Calculated properties

We ran r2SCAN+rVV10 on CsLaS2 (space group R-3m) and found that its density ρ is 4.31 g/cm3, its E_hull (compound itself excluded from the hull) is -128 meV/atom and its E_coh per atom is 4.97 eV atom⁻¹.

When YGaB₂O₆ (space group R3̄) is calculated with r²SCAN, the mean atomic volume is 10 A^3/atom.